Simulation summary

* Fe2Co3Pd3 (P3m1), (11-20) surface, 6.6 Å film: EAM (force field) surface energy 1.84 J/m²
* RuYKH<sub>6</sub> (F-43m), substitutional Sr impurity at the K site (Sr<sub>K</sub>), 1 in 8: DFT (LDA) (remark: doubtful) net spin moment of the cell 0.018 μB, largest spin moment on one atom 0.001 μB